DFT results

formula, symmetry, system, theory, remark, axial ⁹¹Zr hyperfine coupling b (A∥ = a + 2b) [MHz]
monoclinic zirconium dioxide, #14, "C on the O site adjacent to Ga on the Zr site, charge +2, spin 1/2, on the O site with 3 Zr at a mean 2.09 Å, about C1 symmetry, nucleus: Zr with 7 O at 2.05 to 2.28 Å, 3.11 Å from the atom with the most spin", PBEsol on HSE06 geometries, the isotropic part lacks core polarization, -1.82
ordered Hf₀.₅Zr₀.₅O₂, #7, "Sc on the Hf site adjacent to Sr on the Hf site, polar orthorhombic phase, Hf and Zr in alternate (001) planes, charge 0, spin 1/2, about C1 symmetry, nucleus: Zr with 7 O at 2.02 to 2.32 Å, 2.12 Å from the atom with the most spin", PBEsol on HSE06 geometries, "a lower, rearranged state exists; the isotropic part lacks core polarization", 0.76